Calculations on monoclinic AgInO (space group #15) with PBEsol (remark: without LO-TO splitting) yield a highest phonon wavenumber at q = 0 (without LO–TO splitting) of 440 cm^-1.
Calculations on a 2D form of stannic selenide (SnSe2) (isotropic in-plane strain of +1.5%) with PBE (remark: without LO-TO splitting) yield a highest phonon wavenumber at q = 0 (without LO–TO splitting) of 243 cm^-1.
Calculations on cubic LiMoTa2 (space group #225) with PET-OMAD-S (machine-learned potential) (remark: without LO-TO splitting) yield a highest phonon wavenumber at q = 0 (without LO–TO splitting) of 468 cm^-1.
With EAM (force field), we obtain for orthorhombic Co6Pt3TaTi2 (space group #25) (remark: without LO-TO splitting) a highest phonon wavenumber at q = 0 (without LO–TO splitting) of 304 cm^-1.
Calculations on Ge3Sn (space group P3m1) with GFN1-xTB (tight binding) (remark: without LO-TO splitting) yield a highest phonon wavenumber at q = 0 (without LO–TO splitting) of 241 cm^-1.
With r2SCAN, we obtain for orthorhombic Ge7Pb (space group #25) (remark: without LO-TO splitting) a highest phonon wavenumber at q = 0 (without LO–TO splitting) of 281 cm^-1.
With PBE, we obtain for Cu3Au-type InMg3 (remark: without LO-TO splitting) a highest phonon wavenumber at q = 0 (without LO–TO splitting) of 230 cm^-1.
Calculations on orthorhombic NiPd2Pt (space group #25) with EAM (force field) (remark: without LO-TO splitting) yield a highest phonon wavenumber at q = 0 (without LO–TO splitting) of 230 cm^-1.